DFT results

Nb3Mo3Al2 [R32], -2% biaxial strain in the (0001) plane | PBEsol | lattice strain Δd/d0 of the (0001) planes: 1.948 %